| compound | space group | case | theory | remark | calculated band gap [eV] |
|---|---|---|---|---|---|
| B7N3P3As | No. 44 | P = 12 GPa | PBEsol | doubtful: the gap is so narrow that the bands may be crossed or inverted | 0.03 |
| RbLiSe | No. 129 | -1.2% uniaxial strain parallel to [100] | PBE0@PBE | - | 4.09 |
| Zn6S3Se2Te | No. 160 | - | r2SCAN | - | 0.78 |
| TaAs2 | No. 12 | under +2.25% shear between [010] and [001] | mBJ | - | 0.00 |
| hexagonal Laves phase Mn2Co3Ge | No. 194 | (11-20) in-plane biaxial strain of -1.5% | PBEsol+DMFT | - | 0.00 |
| InGeP | No. 160 | constrained to the NaGeP lattice | HSE06 | - | 0.00 |
| C10H4Br2N4S4 | No. 14 | P = 2 GPa | LDA | - | 1.19 |
| Bi2Si2O7 | C2/m | +0.5% biaxial strain in the (001) plane | mBJ | - | 3.49 |
| Cs3RhF6 | C2/m | -1% uniaxial strain along [010] | mBJ | - | 3.87 |
| TaNb2Mo3 | No. 139 | I4/mmm chemical order, 56% hetero-pairs | N12 | - | 0.00 |
| Lu2Fe2O3Se2 | No. 139 | - | HSE06 | doubtful | 0.76 |
| La2MnAlO6 | P4/mmm | - | mTASK | - | 0.00 |
| Sr2MgAg4Ga3 | P-4m2 | - | r2SCAN | - | 0.00 |
| CsH5P2O8 | P-1 | - | GW (G0W0 from r²SCAN) | - | 8.95 |
| In4Ga3P5As2 | R3m | - | r2SCAN | - | 0.00 |
| RbInS2 | R-3m | on the lattice of RbRhS2 | HSE06 | - | 3.56 |
| La2YScO6 | No. 187 | -3% uniaxial strain parallel to [0001] | B3PW91 | - | 3.41 |
| Hf3B2N | No. 164 | +2.4% axial strain along [0001] at fixed cross-section | r2SCAN | - | 0.00 |
| Mg6OsS6O2 | No. 139 | - | r²SCAN+rVV10 | - | 0.75 |
| PtAl4Si | No. 123 | - | PBEsol | - | 0.00 |
| Ag2HgSiSe3Te | Cm | +0.75% biaxial strain in the (010) plane | r2SCAN | - | 0.20 |
| Zr3TaSe8 | No. 12 | - | r2SCAN | - | 0.00 |
| K4InBrCl4 | Cm | +2.4% biaxial strain in the (001) plane | B3PW91 | - | 4.57 |
| Ge3C | No. 44 | - | LDA | - | 0.00 |
| Hf3PbO | No. 63 | (010) in-plane biaxial strain of -3% | PBEsol | - | 0.00 |
| La4InGa3O12 | No. 2 | - | r²SCAN+rVV10 | - | 4.24 |
| Ba2Mn3O5 | No. 71 | - | PBEsol+DMFT | - | 0.94 |
| Ni2Co3 | I4/mmm | - | MVS | - | 0.00 |
| Ba3NiRu2Ir3As6 | No. 22 | - | HISS | - | 0.00 |
| Mg2CdBN3 | No. 194 | - | B1WC | - | 0.79 |
| Ag2InF5 | No. 63 | - | M06 | - | 3.35 |
| Cd5HgS3Te3 | No. 8 | (001)-plane biaxial strain: +1.6%, cell clamped out of plane | LAK | - | 0.79 |